{"formula": "Hf2TaTc2Ir", "sg": "P4/mmm", "xc": "PBEsol", "mass density [g/cm3]": 15.58, "total density of states (TDOS) at EF [per eV per atom]": 0.37}
{"formula": "BaHg2O2", "sg": "C2/m", "xc": "r2SCAN", "volume per atom [Å3/atom]": 24.1}
{"formula": "Pd3CdTlPb", "sg": "P-6m2", "xc": "r2SCAN", "volume per atom [Å3/atom]": 21.3}
{"formula": "ThCuAsO", "sg": "P4/nmm", "xc": "HSE06", "theoretical E_gap [eV]": 0.00}
{"formula": "AsTe", "sg": "Fm-3m", "xc": "PBEsol with the coupling to phonons", "Sommerfeld coefficient [mJ/(mol K²)]": 4.50}
{"formula": "SrUO4", "sg": "Pbcm", "case": "temperature: 300", "xc": "Boltzmann equation in PET-OMat, on a structure that the potential relaxed and DFT didn't", "average lattice thermal conductivity at 300 K from the Boltzmann transport equation with a machine-learned potential [W/m·K]": 1.60, "κph at 300 K along the most thermally conductive direction, from the BTE using a machine learning potential (MLP) [W/m·K]": 2.02, "κL along the lowest-κ direction at 300 K (MLIP, BTE) [W/m·K]": 1.05, "highest-to-lowest directional ratio of lattice thermal conductivity κl at 300 K obtained by solving the BTE with a machine learning potential (MLP)": 1.93, "average lattice thermal conductivity without isotope scattering at 300 K from the Boltzmann transport equation with a machine-learned interatomic potential [W/m·K]": 1.60, "MLIP-predicted mean relative line width of the phonon modes at 300 K from the Peierls-Boltzmann equation [%]": 5.0}
{"formula": "LiBaBr3", "sg": "Ama2", "xc": "r²SCAN+rVV10", "volume per atom [Å3/atom]": 28.8}
{"formula": "RbB2F7", "sg": "Imm2", "xc": "r²SCAN+rVV10", "magnetic moment [μB/atom]": 0.00}
{"formula": "Ru3B4", "sg": "P63/mmc", "xc": "r2SCAN", "magnetic moment [μB/atom]": 0.00}
{"formula": "AgAuBr4", "sg": "I4/mcm", "xc": "r²SCAN+rVV10", "volume per atom [Å3/atom]": 26.9}
{"formula": "Ba3Al2Te6", "sg": "C2/c", "xc": "r²SCAN+rVV10", "volume per atom [Å3/atom]": 36.9}
{"formula": "CaAl2H2", "sg": "P-3m1", "xc": "r2SCAN", "heat of formation [eV per atom]": -0.30}
{"formula": "AlB2-type ThAl2", "xc": "r2SCAN", "bulk resistivity at room temperature [μΩ-cm]": 18.8}
{"formula": "ThAlH", "sg": "Cmcm", "case": "wavelength: 633, thickness: 10", "xc": "r²SCAN+rVV10", "lowest principal plasma energy [eV]": 2.68, "power reflection coefficient at 633 nm [%]": 55, "localized surface plasmon resonance quality factor −ε1/ε2 at 633 nm": 0.01, "CIELAB L*": 80, "a* (redness/greenness)": -2, "b* component in CIE L*a*b* color space": -3}
{"formula": "SrCaZr2O6", "sg": "Pmc21", "xc": "GW (G0W0@r²SCAN)", "theoretical E_gap [eV]": 6.09}
{"formula": "SnGeS3", "sg": "Cc", "xc": "at 0 K, r²SCAN+rVV10", "largest linear electro-optic coefficient at constant strain [pm/V]": 6.99, "clamped (n³r)_max [pm/V]": 117.3, "highest ratio of constant-strain n³r to relative permittivity along the field [pm/V]": 9.95}
{"formula": "Li4Pd2HF", "sg": "P-6m2", "xc": "r2SCAN", "heat of formation [eV per atom]": -1.05}
{"formula": "SrGaSbO", "sg": "R3m", "xc": "r2SCAN", "mass density [g/cm3]": 5.16, "decomposition energy (negative if stable) [meV per atom]": -52, "cohesive energy [eV per atom]": 4.16}
{"formula": "Cd2Mn3O8", "sg": "C2/m", "xc": "r²SCAN+U", "remark": "the magnetic order is undecided", "magnetic moment [μB/atom]": 0.69}
{"formula": "Sb2O2BrCl", "sg": "P-1", "xc": "r2SCAN", "magnetic moment [μB/atom]": 0.00}
{"formula": "FePdBe2", "sg": "I4/mmm", "xc": "r2SCAN", "heat of formation [eV per atom]": -0.23}
{"formula": "La2CuGe6", "sg": "Amm2", "xc": "r2SCAN", "volume per atom [Å3/atom]": 21.5}
{"formula": "Ga2GeS4", "sg": "P2", "xc": "r²SCAN+rVV10", "electron effective mass for density of states calculations [m₀]": 0.72, "lightest principal electron mass [m₀]": 0.31, "electron effective mass in the heaviest direction [m₀]": 0.84, "vertical energy gap from the conduction band edge to the next band up [eV]": 0.73, "m*_DOS,h [m₀]": 1.05, "mh* along the lightest direction [m₀]": 0.31}
{"formula": "LaHSe", "sg": "P63/mmc", "xc": "PBEsol, with HSE06's band energies", "μh ⊥ c (tetragonal, trigonal or hexagonal) [cm2/V·s]": 86, "percentage of hole resistivity due to acoustic phonon scattering (rounded to the nearest 5%) [%]": 0.0}